Computed values

formula; symmetry; system; functional; theoretical band gap E_g [eV]; experiment
(100) Lu2Au2In surface; P4/mbm, no. 127; 7.7 Å slab; HSE06; 0.00; -
Cs5CuSb2; R-3m, no. 166; -; MN12-L; 0.61; -
Ge2STe; P21/m; (010) surface, 4.0 Å film; HSE06; 1.03; -
(100) Rb2CdF2Cl2 surface; I4/mmm, no. 139; 4.6 Å slab; r²SCAN; 4.69; -
LaAu3Al3; Pmmn; -; HSE06; 0.00; -
Cd2HgSeTe2; I-4m2; -; r2SCANh; 0.81; -
MgScAu2; P63/mmc, no. 194; -; HSE06; 0.00; -
LaFAt2; R3m, no. 160; two-dimensional crystal, 3L; LDA; 1.99; -
HfTiCu; -; (110) slab, ~11 Å thick, outermost Cu replaced by Au; GGA-PBEsol; 0.00; -
(001) Ni8ZnSi2 surface; Immm, no. 71; 10.6 Å slab; HSE06; 0.00; -
tetragonal FeSi2; -; -; optB86b-vdW; 0.00; FeSi2 (β, Cmce): band gap = 0.85 eV (direct)
(100) La3NiCu3 surface; C2/m, no. 12; 10.0 Å slab; HSE06; 0.00; -
CdO; -; (10-10) slab, ~13 Å thick, outermost O replaced by S; HSE06; 0.25; -
(100) K2Sn3Te5 surface; C2/m, no. 12; 6.8 Å slab; r²SCAN; 0.41; -
(10-10) CaTaN2 surface; R-3m, no. 166; 9.1 Å slab; GGA-PBEsol; 0.00; -
Sc3Pd2; P4/mbm, no. 127; -; HSE12; 0.00; -